When a (11-20)-oriented surface of PtAu3 (No. 187) (4.2 Å film) is calculated with DFT-LDA (remark: doubtful), the density of states within about 0.2 eV of the Fermi level is 0.654 states/eV per atom.